{"compound": "isolated slab with 2 metal-atom layers built from bulk ferroelectric Pca21 HfO2 in the (111) orientation", "system": "polar axis c, with 4 H2O taken up on each face per 45 Å² cell", "method": "r²SCAN+rVV10", "remark": "not checked against measurements", "mean bond length of OH bound to 2 cations (at the polarization's negative face) [Å]": 2.13, "mean Bader charge of OH bound to 2 cations (at the polarization's negative face) [e]": -0.68, "mean Bader charge of H2O bound to no cations (at the polarization's negative face) [e]": 0.00, "mean bond length of H2O bound to 1 cation (at the polarization's negative face) [Å]": 2.32, "mean Bader charge of H2O bound to 1 cation (at the polarization's negative face) [e]": 0.02}
{"compound": "isolated slab with 5 metal-atom layers built from bulk ferroelectric Pca21 ZrO2 in the (111) orientation", "system": "polar axis c, with 3 H2O taken up on each face per 46 Å² cell", "method": "r²SCAN+rVV10", "remark": "not checked against measurements", "mean bond length of OH bound to 2 cations (at the polarization's negative face) [Å]": 2.13, "mean Bader charge of OH bound to 2 cations (at the polarization's negative face) [e]": -0.69, "mean bond length of H2O bound to 1 cation (at the polarization's negative face) [Å]": 2.34, "mean Bader charge of H2O bound to 1 cation (at the polarization's negative face) [e]": 0.02}